compound & symmetry & system & functional & lowest zone-center optical phonon frequency (negative if imaginary) [cm^-1] \\
\hline
hexagonal InVSe₂ & P6̄m2 & +0.75% shear strain between [0001] and [1-100] & HSE06 & 23.57 \\
orthorhombic ordered Ba₀.₂₅Ca₀.₇₅O & Cmmm & - & r2SCAN & 99.72 \\